Computed values

Task: estimate the PBE0-D3(BJ)//ωB97X-D3(BJ) result for the Cl-loss channel forming Se(NH2)⁻ in DEA to gaseous SeCl(NH2) (remark: not checked against measurements).
Answer: thermodynamic energy threshold E_thr at 0 K 1.34 eV

Q: What does ωB97M-V//ωB97X-D3(BJ) give for the gas-phase dissociative ionization e⁻ + WF6(NHMe2) → WF6⁺ + HNMe2 + 2 e⁻ (remark: not checked against measurements)?
A: The thermodynamic energy threshold E_thr at 0 K is 14.47 eV.

Q: What does r²SCAN-D4//ωB97X-D3(BJ) give for gaseous AlMe3(OH2) (name: aquatrimethylaluminium) (remark: not checked against measurements; more diffuse functions might bind the anion more)?
A: The EA_adiab is 0.30 eV and the anion vertical electron detachment energy (VEDE) is 0.37 eV.

Q: What does RPBE on r²SCAN+rVV10 geometries give for lone iron atom on a free-standing one-layer GaSe membrane with one missing Se atom in the top face (remark: the same calculation in r2SCAN+rVV10 missed its lab check)?
A: The adsorption energy at the most stable site, relative to the isolated atom (positive = bound) is 3.86 eV, the relative energy of the permeation transition state (reference: isolated atom) is -1.41 eV, the energy of the lowest-energy site referenced to the adatom on the pristine sheet is -3.48 eV and the relative energy of the pass-through transition state (zero: adatom on pristine sheet) is -1.03 eV.

Task: estimate the rev-vdW-DF2 result for PdF4 in Fdd2.
Answer: closest F–F separation 2.710 Å and closest F-Pd contact 1.862 Å

Task: estimate the r²SCAN on r²SCAN+rVV10 geometries result for a surface F atom (bonded to 4 La; 2.3 Å below the surface's top heavy atom; one of 4 alike) of fluorinated hexagonal La2O3(0001), with 15.0 F per nm² (remark: one of several forms of this termination; the surface is metastable, as it has a lower form; a little less sure, as it converged slowly).
Answer: Bader atomic charge q(F) in the core-hole final state, hole charge counted -0.06 e

Task: estimate the LAK on r²SCAN geometries result for Ti-doped In2O3 (Ia-3, 9.5×10²⁰ cm⁻³, 3.12% of In sites substituted) (neutral dopants periodically arranged on sites of symmetry 2 with 6-fold oxygen coordination, undoped lattice constants from r2SCAN, SOC omitted) (remark: the same calculation in HSE06 missed its lab check; another form is close in energy, and other methods may prefer it).
Answer: EF − EV 3.106 eV, energy upshift ΔE of the fundamental absorption edge 1.205 eV, electron optical mass 0.409 mₑ and unscreened free-carrier plasma energy 1.79 eV

Task: estimate the PBEsol on HSE06 geometries result for Ti_i in β-Si3N4 (charge +2, spin 1, about S6 symmetry, nucleus: Si with 4 N at 1.70 to 1.77 Å, 2.84 Å from the atom with the most spin, mean of 6 alike).
Answer: spin density integrated over the atom's Voronoi cell 0.016 electrons

Task: estimate the LAK on r²SCAN geometries result for an O atom (bonded to 1 In and 2 Ga; 3.84 Å from the defect) at an O vacancy (charge 0; the missing O was bonded to 2 In and 1 Ga; nearest metals Ga at 1.6 Å, In at 1.7 Å, In at 2.5 Å, In at 3.5 Å and In at 3.5 Å) in non-crystalline InGaZnO4 formed by cooling at 270 kelvin per picosecond (remark: such values missed their lab check; a learned potential made the glass).
Answer: ¹⁷O NMR quadrupolar coupling parameter C_Q 4.37 MHz

Task: estimate the rev-vdW-DF2 result for CCCC/Mo3Si(110) (Si-terminated).
Answer: minimum bond length from adsorbed-species carbon to surface molybdenum 2.03 Å, minimum bond length from adsorbed-species carbon to surface silicon 1.80 Å and longest C-C bond length in the adsorbate 1.47 Å

Task: estimate the r2SCAN result for an O atom (bonded to 2 In and 1 Ga; 1.97 Å from the defect) at interstitial H (charge +1; as a hydroxyl; nearest metals Zn at 2.4 Å, Zn at 2.5 Å, In at 2.8 Å, Ga at 3.0 Å and In at 3.1 Å) in amorphous indium gallium zinc oxide with an atomic ratio of In:Ga:Zn = 2:1:2 (remark: such values missed their lab check; a learned potential made the glass).
Answer: ¹⁷O NMR quadrupolar coupling parameter C_Q 3.35 MHz and asymmetry parameter η of the electric field gradient tensor 0.25

Q: What does LAK on r²SCAN geometries give for an H atom (neighbours Ga at 1.56 Å (which has 2 O); nearest O at 2.41 and 2.59 Å) at an O vacancy holding one H (charge 0; as H on metal; the missing O was bonded to 3 Ga; nearest metals Ga at 1.1 Å, Ga at 1.8 Å, Ga at 3.0 Å, Ga at 3.5 Å and Ga at 3.7 Å) in non-crystalline Ga2O3 (remark: a learned potential made the glass; this form is never the stable one in HSE06)?
A: The local s spin magnetization inside the PAW sphere is 0.077 electrons.

Task: estimate the B2GP-PLYP-D3(BJ)//ωB97X-D3(BJ) result for the gas-phase dissociative ionization e⁻ + SiMe3(NEt2) → SiMe3⁺ + NEt2 + 2 e⁻ (remark: not checked against measurements).
Answer: thermodynamic energy threshold E_thr at 0 K 10.19 eV

Q: What does ωB97M-V/SMD//B3LYP-D4 give for hydrolytic cleavage of the indium–oxygen bond of the In2O3 model compound In(OH)F(H2O)-OIn(OH)2(H2O) by H3O⁺ in aqueous acid (3 more waters included explicitly, 1 mol dm⁻³ etchant, proceeds by hydrolysis) (remark: this method missed its lab check; the metal has fewer neighbors than in many solids, so may react far more easily than its film; the metal may hold too few waters; ωB97M-V's barriers on metals are below measured ones; forms with a further bridge, which can be much lower, were left out)?
A: The ΔG‡(25 °C, largest rise from reactants or any earlier minimum) is 58.8 kJ mol⁻¹ and the log10 of the pseudo-first-order Eyring rate constant per bond in s⁻¹ at 25 °C and 1 mol/L etchant is 2.5.

Task: estimate the harmonic transition-state theory on optB88-vdW//rev-vdW-DF2 result for the surface reaction Al(CH3)3Br* + TaBr4* ⟶ Al(CH3)2Br* + Ta(CH3)Br4* on the Al-terminated Al3Ta(110) slab (remark: the same calculation in rev-vdW-DF2 missed its lab check on barriers; only an estimate, as no saddle converged; further bonds break past the saddle).
Answer: log10 of the forward rate coefficient in s⁻¹ per surface site at 200 °C, for unit coverages of the reactants -6.2, log10 of the forward rate coefficient in s⁻¹ per surface site at 300 °C, for unit coverages of the reactants -3.0, log10 of the forward rate coefficient in s⁻¹ per surface site at 400 °C, for unit coverages of the reactants -0.7 and log10(k_rev/s⁻¹) at 300 °C, per site at unit coverages 2.3

Task: estimate the PBEsol on r²SCAN geometries result for K on Ta's site in amorphous TaN (mean over sites) (remark: not checked against measurements; a learned potential made the glass).
Answer: E_f of the substitutional defect relative to bulk K and bulk Ta 3.55 eV

Q: What does optB88-vdW//rev-vdW-DF2 give for the reaction Mo((CH3)3CN)2(NH)* → Mo((CH3)3CN)2N* + H* on Mo/N-terminated β-Mo2N(001) (remark: this method puts whole depositions too far uphill; the program warned about an electronic state)?
A: The energy of reaction with all species adsorbed separately is 0.27 eV.

Q: What does r²SCAN+rVV10 give for the band of the Si-H stretch of SiH3 bonded to O (the lower in wavenumber of 2 such; one mode per cell) at the reacting site before the step O-H* + O-SiH3* → (O)2SiH2* + H2 (earlier: SiH3(NiPr2) binds at O-H and loses NiPr2 as HNiPr2) on amorphous SiO2 with 4.1 OH/nm² (1.5 nm² supercell) (remark: not checked against measurements; one small patch, and a learned potential made the glass)?
A: The absolute IR intensity A per cell (E-field perpendicular to the surface) is 13 km/mol.

Task: estimate the harmonic transition-state theory on optB88-vdW//rev-vdW-DF2 result for formation of HI* and OH* from H2O* and I* on Al-terminated γ-TiAl(110) (remark: the same calculation in rev-vdW-DF2 missed its lab check on barriers).
Answer: log10(k_rev/s⁻¹) at 300 °C, per site at unit coverages 10.8

Q: What does PBE0-D3(BJ)//ωB97X-D3(BJ) give for the gas-phase dissociative electron attachment e⁻ + SiCl2(PMe3) → SiCl(PMe3) + Cl⁻ (remark: not checked against measurements)?
A: The thermodynamic energy threshold E_thr at 0 K is 0.65 eV.

Q: What does PBEsol ΔSCF on r²SCAN geometries give for interstitial H in α-Al2O3 in R-3c (charge -1, atom: O with 4 Al at 1.84 to 2.16 Å, 3.5 Å from the defect) (remark: such values missed their lab check)?
A: The O 1s XPS chemical shift relative to the defect-free host is -0.59 eV.

Task: estimate the scalar-relativistic Hartree-Fock result for the copper–barium neutral-atom pair in isolation (lowest-lying state found, measured from the free-atom dissociation limit) (remark: not checked against measurements).
Answer: interatomic potential energy U(r) at r = 0.7 Å 745.5 eV, interatomic potential energy U(r) at r = 0.8 Å 446.5 eV, interatomic potential energy U(r) at r = 0.9 Å 268.4 eV, interatomic potential energy U(r) at r = 1 Å 164.6 eV, interatomic potential energy U(r) at r = 1.1 Å 103.9 eV and interatomic potential energy U(r) at r = 1.2 Å 67.26 eV

Q: What does PBEsol give for CaTiO3 (perovskite) ((111) film at 0% biaxial strain, space group Pmn21) (remark: not checked against measurements)?
A: The strain energy referenced to the fully relaxed, stress-free cell is 2.5 meV per formula unit and the mean of the two in-plane principal stresses (tension taken as positive) is 0.9 GPa.

Q: What does rev-vdW-DF2 give for CO2 adsorbed on Pt(111)?
A: The O–C bond length in the adsorbate is 1.17 Å.

Task: estimate the transition-state theory on ωB97M-V//r²SCAN+rVV10 result for the reaction O-[C3H9Si]* + Hf(NMe2)4 → O-Hf(NMe2)3* + [C3H9Si]NMe2 (Hf(NMe2)4 = tetrakis(dimethylamido)hafnium) at a full inhibitor layer of (dimethylamino)trimethylsilane (bound by SiMe3(NMe2) + H* → SiC3H9* + C2H7N; 2.5 per nm²), less one molecule per cell, on amorphous HfO2 with 6.7 OH/nm² (1.19 nm² supercell, gas pressure 10 Pa) (remark: not checked against measurements; from a constrained structure, not a true saddle; one patch of a glass that a learned potential made; other bonds change too; with estimated vibrations).
Answer: common logarithm of the forward reaction rate coefficient (per second, from the adsorbed state) at 250 °C -8.0

Task: estimate the LAK + Boltzmann transport with a constant mean free path result for BaPt in P63/mmc (r2SCAN structure) (remark: the same calculation in r2SCAN missed its lab check).
Answer: apparent carrier concentration from the magnitude of the mean Hall coefficient at 295 K 4.42 ×10²² cm⁻³ and ratio of Hall mobility to mean free path (in nm) at 295 K 0.300 cm²/(V s)

Q: What does HSE06-D3(BJ)//r²SCAN+rVV10 give for butanethiol adsorbed on amorphous Ta2O5 with 4.7 OH/nm² (1.27 nm² surface unit cell) (remark: not checked against measurements; one patch of a glass that a learned potential made; the slab has a lower form)?
A: The molecular adsorption energy (negative if bound) is -1.38 eV.

Q: What does HSE06 give for N occupying the oxygen site in amorphous 2:1:3 In-Ga-Zn oxide (avg. over sites) (remark: a learned potential made the glass; not checked against measurements, and a related check on crystals missed; the sites that gave a value needn't be typical)?
A: The reaction energy ΔE for V_O (charge 0) + ½N2 → filled site (charge -1) with EF at the conduction band minimum (negative if favourable) is 0.84 eV and the reaction energy ΔE for V_O (charge +2) + ½N2 → filled site (charge -1) with EF at the conduction band minimum (negative if favourable) is 1.09 eV.

Q: What does HSE06 on r²SCAN geometries give for an In atom (bonded to 6 O; to 5 O without the defect; 3.06 Å from the defect) at interstitial H (charge -1; as a hydroxyl; nearest metals Ga at 2.3 Å, Ga at 2.5 Å, In at 2.7 Å, Ga at 2.9 Å and In at 3.1 Å) in amorphous In-Ga oxide (In:Ga = 1:2) (remark: such values missed their lab check, which had only other elements; a learned potential made the glass; metals trap two of the electrons, and in HSE06 such forms are almost never as stable as charge +1; the sign means little, as η is near 1)?
A: The C_Q(¹¹⁵In) is 235 MHz.

Task: estimate the rev-vdW-DF2 result for the SiH(ads) layer on TiSi2(131) (C54 phase, Si/Ti-term., a < b < c) (1.11 nm² surface supercell) (remark: not checked against measurements; at best metastable in rev-vdW-DF2).
Answer: ΔEf per adsorbate at 10.9 nm^-2 vs. SiH4(g) and H2(g), mean -0.51 eV

Task: estimate the PBEsol result for (La, F) co-doped rutile TiO2 with 1 La replacing Ti and 1 F replacing O in 16 formula units (energetically most favorable arrangement found, stress-free monoclinic cell (Cm)) (remark: not checked against measurements; the rutile cell is partly reconstructed; the rutile cell can't hold a distortion that may lower it).
Answer: computed band gap 2.0 eV

Task: estimate the PBEsol result for LiMgPdSb in F-43m (after r2SCAN structural relaxation) (remark: the lattice has imaginary phonons at 295 K in one or more functionals).
Answer: areal ballistic conductance for transport normal to the (001) plane 0.178 ×10¹⁵ S/m², areal ballistic conductance for transport normal to the (110) plane 0.179 ×10¹⁵ S/m² and areal ballistic conductance for transport normal to the (111) plane 0.180 ×10¹⁵ S/m²